Computed values

* ZrTiCo2P2 [P-4m2]: r²SCAN+rVV10 atomic volume 14.2 Å³ per atom
* hexagonal Zr3N [P6322]: SevenNet-0 (machine-learned potential) atomic volume 18.3 Å³ per atom
* rhombohedral Hf3N2 [R3m], (0001) in-plane biaxial strain of +1.5%: DFT-PBEsol atomic volume 13.9 Å³ per atom
* monoclinic CuCo2GaO4 [C2/m], (100) in-plane biaxial strain of +2.4%: DFT (LDA) atomic volume 10.0 Å³ per atom